First-principles data

formula & space group & functional & remark & result \\
\hline
ZrTaMn & Imma & SevenNet-0 (machine-learned potential) & doubtful: it relaxed to a cell whose proportions differ from the given one's by over 8% & Hill shear modulus 29.05 GPa; VRH-averaged elastic modulus E 82.50 GPa \\
C5Si7 & Cm & PET-MAD-S 1.6 (machine-learned potential) & - & Hill shear modulus 109.2 GPa; VRH-averaged elastic modulus E 266.7 GPa; Poisson's ratio (Voigt–Reuss–Hill average) 0.221; isotropic aggregate VP 10.15 km/s; polycrystalline shear wave velocity 6.071 km/s; θD from the mean sound velocity 873.9 K \\
AgWO3 & Pm-3m & DFT-PBE & - & Hill shear modulus 64.33 GPa; VRH-averaged elastic modulus E 176.0 GPa; elastic constant C11 421.2 GPa; elastic constant C12 122.2 GPa; elastic constant C44 33.60 GPa; Poisson's ratio (Voigt–Reuss–Hill average) 0.368 \\
hexagonal WO3 & P6/mmm & DFT-PBE & - & Hill shear modulus 112.5 GPa; VRH-averaged elastic modulus E 278.5 GPa; elastic constant C11 372.1 GPa; elastic constant C12 86.89 GPa; elastic constant C13 31.16 GPa \\